Ni2Si (space group Pnma), Mg migration by the vacancy mechanism, on Ni's site, paired with a vacancy of Ni, axes b < a < c / optB86b-vdW on r²SCAN geometries (remark: not checked against measurements) / binding energy of the solute–vacancy pair (positive values mean binding): 0.28 eV